Simulation summary

antiperovskite AlTi3N, -3% axial strain in the [110] direction
functional: DFT (PBE)
lowest zone-centre optic mode frequency (negative when imaginary): 125.8 cm^-1

TiZrS2Se2, freestanding sheet, +2% in-plane uniaxial strain perpendicular to the shortest lattice vector, other dimensions fixed
functional: DFT (PBEsol)
work function φ: 5.50 eV